Calculated properties

single palladium adatom at an A-type step, with its square microfacet, on Ag(111) by transition-state theory on PBEsol with r2SCAN+rVV10's prefactor (remark: the same calculation in r2SCAN+rVV10 missed its lab check on barriers) → single-path hop rate of a step-attached adatom along the step foot at 25 °C 16000 s⁻¹, single-path hop rate of a step-attached adatom along the step foot at 100 °C 730000 s⁻¹, single-path hop rate of a step-attached adatom along the step foot at 250 °C 5.8e+07 s⁻¹, single-path hop rate of a step-attached adatom along the step foot at 400 °C 6.6e+08 s⁻¹